rhombohedral LaZn3AlTi3O12 in R-3 was studied in HSE06, where its calculated band gap equals 3.20 eV. orthorhombic NiB (nickel monoboride) in Pnma was studied in revTPSS, where its calculated band gap equals 0.00 eV. In experiments on NiB (Cmcm), the band gap is 0 eV (metallic, no gap). Within HSE06, monoclinic TcB3O8 in P21 is found to have a calculated band gap of 3.85 eV. Within r²SCAN, monoclinic BaCaCoN2 in C2/m is found to have a calculated band gap of 0.39 eV. rhombohedral Cs11O3Te2 in R-3c was studied in r2SCAN+rVV10, where its calculated band gap equals 0.00 eV. Within HSEsol, tetragonal Cs16Ag7Bi8InBr48 in I4/m is found to have a calculated band gap of 1.39 eV. Within HSE06, orthorhombic YRhWO6 in Pna21 is found to have a calculated band gap of 2.48 eV. Within DD-r2SCANH with spin-orbit coupling, monoclinic Na2Lu4Si8PN17 in Cm is found to have a calculated band gap of 4.47 eV. trigonal Ta2CSeS in P321 was studied in r2SCAN+rVV10, where its calculated band gap equals 0.00 eV. monoclinic ordered Ba0.5Sr0.5AlGeN3 in P21 was studied in HSE06, where its calculated band gap equals 4.18 eV. Within r2SCAN+rVV10, orthorhombic Cs2Na2HfO4 in Ibam is found to have a calculated band gap of 3.84 eV. Within r²SCAN, monoclinic GeTa2O6 in C2/c is found to have a calculated band gap of 2.68 eV.